Relaxed structures from a DFT study of Cl on Se's site beside a vacancy of Se in the same plane in free-standing monolayer 2H-MoSe2

They can include metastable forms and reference structures, such as a clean host or a free molecule. Learned potentials proposed many of the starting structures, and made any amorphous part.

A slab (ClMo36Se70, charge +1), relaxed in rev-vdW-DF2:
107
Lattice="19.8217 0 0 -9.9108 17.1661 0 0 0 19" pbc="T T F"
Se -1.67 4.766 7.719
Se -0.026 1.903 7.833
Se 16.548 1.923 7.838
Se 1.644 4.78 7.843
Se 14.871 4.796 7.841
Se -3.325 7.61 7.839
Se 0.014 7.602 7.838
Se 3.3 1.924 7.883
Se 6.605 1.919 7.911
Se 9.911 1.917 7.91
Se 13.218 1.917 7.888
Se 4.951 4.78 7.913
Se 8.256 4.779 7.923
Se 11.56 4.781 7.905
Se 3.309 7.626 7.907
Se 6.608 7.632 7.929
Se 9.906 7.634 7.926
Se 13.204 7.634 7.901
Se -4.965 10.486 7.902
Se -1.653 10.488 7.884
Se 1.658 10.483 7.904
Se 4.959 10.489 7.927
Se 8.258 10.489 7.934
Se 11.556 10.49 7.925
Se -6.617 13.349 7.919
Se 6.611 13.349 7.927
Se 9.908 13.347 7.927
Se -3.309 13.352 7.906
Se 0.004 13.352 7.907
Se 3.312 13.352 7.921
Se -8.277 16.206 7.899
Se -4.963 16.216 7.907
Se -1.653 16.218 7.909
Se 1.659 16.217 7.909
Se 4.971 16.219 7.907
Se 8.268 16.203 7.899
Mo -1.651 2.97 9.448
Mo 1.612 2.876 9.516
Mo 14.911 2.893 9.521
Mo -3.229 5.676 9.459
Mo -0.095 5.658 9.453
Mo -1.654 8.531 9.512
Mo -0.01 0.021 9.553
Mo 3.277 0.019 9.563
Mo 6.599 0.009 9.579
Mo 9.915 0.008 9.58
Mo 13.233 0.018 9.572
Mo 16.551 0.041 9.556
Mo 4.939 2.871 9.579
Mo 8.258 2.868 9.588
Mo 11.576 2.874 9.573
Mo 3.269 5.716 9.571
Mo 6.596 5.724 9.598
Mo 9.917 5.725 9.595
Mo 13.238 5.725 9.563
Mo 1.635 8.554 9.561
Mo 4.948 8.577 9.597
Mo 8.257 8.583 9.606
Mo 11.566 8.581 9.593
Mo 14.877 8.561 9.559
Mo -3.305 11.43 9.568
Mo -0.002 11.429 9.568
Mo 3.299 11.438 9.592
Mo 6.607 11.445 9.605
Mo 9.91 11.444 9.605
Mo 13.216 11.438 9.59
Mo -8.265 14.314 9.595
Mo -4.963 14.308 9.582
Mo -1.654 14.304 9.577
Mo 1.656 14.309 9.584
Mo 4.965 14.319 9.592
Mo 8.261 14.314 9.598
Cl -0.053 1.996 11.072
Se 3.257 1.935 11.222
Se 13.262 1.941 11.221
Se 16.593 2.029 11.185
Se 1.519 4.76 11.184
Se 14.977 4.779 11.19
Se -3.251 7.53 11.183
Se -0.062 7.517 11.181
Se 13.237 7.619 11.249
Se -1.653 10.434 11.215
Se -4.939 10.462 11.246
Se 1.631 10.459 11.245
Se -3.304 13.34 11.245
Se -0.003 13.339 11.246
Se -8.277 16.243 11.245
Se -4.976 16.228 11.243
Se -1.654 16.216 11.248
Se 1.666 16.226 11.248
Se 8.263 16.244 11.246
Se 4.985 16.255 11.244
Se 6.596 1.914 11.253
Se 9.925 1.916 11.251
Se 4.92 4.771 11.257
Se 8.259 4.769 11.266
Se 11.595 4.772 11.251
Se 3.274 7.616 11.252
Se 6.598 7.627 11.276
Se 9.918 7.626 11.273
Se 4.945 10.487 11.272
Se 8.258 10.491 11.281
Se 11.571 10.486 11.271
Se -6.605 13.351 11.261
Se 3.304 13.357 11.26
Se 6.606 13.361 11.272
Se 9.911 13.358 11.274

A slab (ClMo36Se70, net moment 1 μB), relaxed in rev-vdW-DF2:
107
Lattice="19.8217 0 0 -9.9108 17.1661 0 0 0 19" pbc="T T F"
Se -1.646 4.761 7.718
Se -0.029 1.923 7.842
Se 16.517 1.904 7.817
Se 1.679 4.773 7.818
Se 0.016 7.636 7.815
Se 3.299 1.922 7.884
Se 6.604 1.915 7.914
Se 9.904 1.913 7.913
Se 13.201 1.908 7.885
Se 4.963 4.777 7.909
Se 8.262 4.776 7.927
Se 11.566 4.777 7.912
Se 14.876 4.787 7.852
Se -3.315 7.593 7.858
Se 3.316 7.632 7.897
Se 6.615 7.633 7.929
Se 9.914 7.632 7.934
Se 13.213 7.629 7.912
Se -4.96 10.48 7.913
Se -1.657 10.491 7.887
Se 1.659 10.495 7.899
Se 4.962 10.494 7.926
Se 8.264 10.491 7.939
Se 11.563 10.488 7.935
Se -6.616 13.349 7.93
Se 9.91 13.35 7.935
Se -3.313 13.353 7.914
Se -0.002 13.355 7.909
Se 3.309 13.354 7.921
Se 6.613 13.353 7.929
Se -8.279 16.213 7.905
Se -4.965 16.216 7.915
Se -1.659 16.216 7.915
Se 1.649 16.213 7.91
Se 4.961 16.214 7.906
Se 8.266 16.21 7.903
Mo 18.082 2.95 9.441
Mo -0.04 5.693 9.408
Mo -0.014 0.028 9.55
Mo 1.625 2.899 9.507
Mo 14.892 2.87 9.52
Mo -3.212 5.631 9.474
Mo -1.647 8.541 9.515
Mo 1.639 8.566 9.547
Mo 3.276 0.02 9.569
Mo 6.597 0.008 9.585
Mo 9.909 0.004 9.583
Mo 13.221 0.011 9.571
Mo 16.537 0.038 9.555
Mo 4.942 2.868 9.578
Mo 8.255 2.864 9.591
Mo 11.568 2.866 9.575
Mo 3.281 5.719 9.558
Mo 6.602 5.723 9.597
Mo 9.922 5.721 9.599
Mo 13.244 5.717 9.57
Mo -4.938 8.555 9.568
Mo 4.952 8.581 9.591
Mo 8.262 8.582 9.609
Mo 11.573 8.577 9.602
Mo -6.601 11.436 9.6
Mo -3.303 11.433 9.576
Mo -0.002 11.434 9.568
Mo 3.299 11.442 9.589
Mo 6.609 11.448 9.606
Mo 9.915 11.445 9.612
Mo -8.265 14.32 9.602
Mo -4.963 14.309 9.591
Mo -1.657 14.305 9.583
Mo 1.651 14.308 9.585
Mo 4.961 14.317 9.592
Mo 8.259 14.319 9.6
Cl -0.087 2.018 11.055
Se 3.249 1.944 11.22
Se 13.246 1.93 11.223
Se 16.555 2.015 11.21
Se 1.527 4.781 11.179
Se 14.98 4.752 11.202
Se -3.236 7.509 11.183
Se -0.048 7.519 11.171
Se 3.274 7.618 11.237
Se -1.65 10.436 11.218
Se 1.633 10.459 11.241
Se -0.004 13.338 11.249
Se -8.285 16.255 11.249
Se 4.977 16.252 11.242
Se 8.26 16.256 11.243
Se 6.592 1.915 11.257
Se 9.918 1.912 11.255
Se 4.921 4.773 11.252
Se 8.26 4.768 11.268
Se 11.598 4.765 11.255
Se 6.597 7.627 11.273
Se 9.922 7.623 11.277
Se 13.247 7.61 11.257
Se -4.932 10.457 11.254
Se 4.945 10.488 11.268
Se 8.259 10.491 11.282
Se 11.575 10.484 11.278
Se -3.304 13.341 11.254
Se -6.606 13.353 11.268
Se 3.301 13.356 11.259
Se 6.604 13.365 11.272
Se 9.91 13.363 11.277
Se -4.979 16.231 11.25
Se -1.657 16.215 11.254
Se 1.66 16.222 11.25

A slab (ClMo36Se70, charge -1, net moment 2 μB), relaxed in rev-vdW-DF2:
107
Lattice="19.8217 0 0 -9.9108 17.1661 0 0 0 19" pbc="T T F"
Se -1.666 4.757 7.729
Se 0.003 1.902 7.809
Se 16.52 1.914 7.825
Se 1.681 4.769 7.803
Se 14.853 4.775 7.83
Se -3.319 7.639 7.819
Se 0.004 7.621 7.824
Se 3.31 1.917 7.872
Se 6.613 1.912 7.903
Se 9.907 1.911 7.907
Se 13.206 1.909 7.882
Se 4.96 4.773 7.901
Se 8.259 4.773 7.92
Se 11.559 4.773 7.901
Se 3.307 7.625 7.896
Se 6.608 7.629 7.923
Se 9.909 7.63 7.924
Se 13.209 7.632 7.895
Se -4.961 10.494 7.897
Se -1.653 10.5 7.876
Se 1.653 10.489 7.895
Se 4.956 10.49 7.923
Se 8.259 10.49 7.931
Se 11.56 10.491 7.921
Se -6.612 13.352 7.916
Se -3.307 13.358 7.902
Se 0.002 13.358 7.903
Se 3.308 13.353 7.918
Se 6.611 13.354 7.924
Se 9.91 13.35 7.923
Se -8.27 16.208 7.892
Se -4.956 16.215 7.902
Se -1.652 16.217 7.907
Se 1.652 16.215 7.906
Se 4.961 16.218 7.901
Se 8.268 16.212 7.894
Mo -1.651 2.916 9.426
Mo -0.029 5.646 9.412
Mo -3.258 5.707 9.429
Mo 0.002 0.026 9.538
Mo 16.54 0.034 9.545
Mo 1.632 2.894 9.488
Mo 14.883 2.878 9.518
Mo -4.94 8.57 9.547
Mo -1.662 8.557 9.506
Mo 1.632 8.561 9.542
Mo 3.288 0.012 9.556
Mo 6.603 0.007 9.576
Mo 9.912 0.004 9.578
Mo 13.219 0.013 9.568
Mo 4.952 2.861 9.567
Mo 8.257 2.861 9.584
Mo 11.567 2.863 9.569
Mo 3.276 5.707 9.552
Mo 6.6 5.719 9.59
Mo 9.918 5.72 9.59
Mo 13.235 5.719 9.551
Mo 4.947 8.575 9.586
Mo 8.258 8.58 9.6
Mo 11.569 8.581 9.586
Mo -6.602 11.442 9.585
Mo -3.302 11.442 9.562
Mo -0.004 11.44 9.562
Mo 3.294 11.439 9.585
Mo 6.606 11.447 9.598
Mo 9.913 11.446 9.599
Mo -8.261 14.317 9.589
Mo -4.957 14.311 9.579
Mo -1.654 14.307 9.575
Mo 1.651 14.31 9.581
Mo 4.96 14.319 9.587
Mo 8.264 14.319 9.59
Cl -0.048 1.99 11.08
Se 3.256 1.939 11.201
Se 9.92 1.912 11.25
Se 13.249 1.933 11.22
Se 16.587 2.023 11.179
Se 1.531 4.758 11.191
Se 4.92 4.765 11.244
Se 11.599 4.767 11.244
Se 14.982 4.778 11.179
Se -3.248 7.534 11.18
Se -0.063 7.5 11.152
Se 3.264 7.609 11.23
Se 13.248 7.614 11.233
Se -1.652 10.445 11.209
Se -4.934 10.464 11.238
Se 1.625 10.455 11.235
Se -3.303 13.344 11.244
Se -0.004 13.341 11.243
Se -8.275 16.249 11.237
Se -4.972 16.229 11.241
Se -1.655 16.215 11.247
Se 1.661 16.223 11.247
Se 4.98 16.256 11.237
Se 8.266 16.258 11.23
Se 6.597 1.911 11.25
Se 8.259 4.766 11.259
Se 6.594 7.624 11.265
Se 9.922 7.624 11.264
Se 4.941 10.484 11.26
Se 8.258 10.491 11.271
Se 11.575 10.485 11.263
Se -6.602 13.354 11.254
Se 3.301 13.355 11.253
Se 6.607 13.366 11.262
Se 9.913 13.363 11.265

A slab (ClMo36Se70, charge -2, net moment 1 μB), relaxed in rev-vdW-DF2:
107
Lattice="19.8217 0 0 -9.9108 17.1661 0 0 0 19" pbc="T T F"
Se 1.727 4.814 7.712
Se -0.011 1.9 7.833
Se -1.649 4.756 7.755
Se 14.856 4.772 7.846
Se -3.322 7.629 7.838
Se -0.003 7.616 7.833
Se 3.276 1.916 7.894
Se 6.612 1.904 7.901
Se 9.91 1.908 7.918
Se 13.217 1.908 7.902
Se 16.559 1.932 7.881
Se 4.965 4.772 7.899
Se 8.261 4.771 7.931
Se 11.562 4.771 7.917
Se 3.311 7.635 7.898
Se 6.61 7.633 7.929
Se 9.909 7.63 7.938
Se 13.209 7.633 7.911
Se -4.959 10.494 7.915
Se -1.653 10.499 7.888
Se 1.654 10.497 7.9
Se 4.958 10.496 7.937
Se 8.259 10.493 7.949
Se 11.56 10.493 7.941
Se -6.612 13.354 7.939
Se -3.306 13.357 7.918
Se 0.004 13.36 7.917
Se 3.311 13.359 7.934
Se 6.613 13.361 7.946
Se 9.909 13.352 7.945
Se -8.275 16.207 7.915
Se -4.957 16.211 7.911
Se -1.65 16.215 7.921
Se 1.657 16.216 7.923
Se 4.97 16.226 7.925
Se 8.271 16.221 7.924
Mo 1.563 3.036 9.432
Mo 0.064 5.587 9.39
Mo -3.266 5.692 9.446
Mo 14.883 2.886 9.542
Mo -1.608 2.952 9.492
Mo 3.267 5.704 9.546
Mo -1.674 8.558 9.515
Mo 1.635 8.567 9.54
Mo 0.007 0.013 9.571
Mo 6.601 0.007 9.585
Mo 9.914 0.004 9.591
Mo 13.221 0.012 9.588
Mo 16.543 0.034 9.578
Mo 4.957 2.863 9.555
Mo 8.254 2.854 9.591
Mo 11.568 2.859 9.583
Mo 6.598 5.723 9.594
Mo 9.919 5.717 9.601
Mo 13.237 5.717 9.568
Mo -4.941 8.568 9.563
Mo 4.95 8.577 9.594
Mo 8.256 8.579 9.613
Mo 11.567 8.58 9.602
Mo -6.6 11.44 9.604
Mo -3.296 11.443 9.579
Mo -0.002 11.44 9.573
Mo 3.293 11.442 9.597
Mo 6.605 11.449 9.615
Mo 9.912 11.446 9.619
Mo -8.264 14.314 9.612
Mo -4.948 14.313 9.597
Mo -1.652 14.305 9.589
Mo 1.652 14.312 9.596
Mo 4.959 14.322 9.607
Mo 8.264 14.322 9.615
Mo -6.623 17.149 9.572
Se 3.192 1.981 11.139
Se -0.05 7.466 11.119
Cl -0.081 1.943 11.21
Se 13.249 1.933 11.238
Se 16.594 2.034 11.202
Se 4.911 4.757 11.235
Se 14.979 4.777 11.206
Se -3.249 7.529 11.191
Se 3.259 7.604 11.228
Se 13.246 7.614 11.248
Se -1.646 10.44 11.222
Se 1.625 10.45 11.244
Se 6.582 1.913 11.254
Se 9.915 1.912 11.261
Se 1.544 4.772 11.261
Se 8.253 4.762 11.263
Se 11.597 4.764 11.257
Se 6.589 7.619 11.275
Se 9.918 7.621 11.277
Se -4.929 10.463 11.254
Se 4.938 10.482 11.271
Se 8.256 10.488 11.286
Se 11.575 10.484 11.279
Se -3.298 13.342 11.262
Se -0.003 13.339 11.257
Se -6.596 13.354 11.271
Se 3.299 13.354 11.269
Se 6.605 13.367 11.282
Se 9.912 13.36 11.288
Se -8.266 16.242 11.264
Se -4.966 16.232 11.26
Se -1.656 16.217 11.257
Se 1.659 16.223 11.263
Se 4.978 16.256 11.262
Se 8.266 16.257 11.263
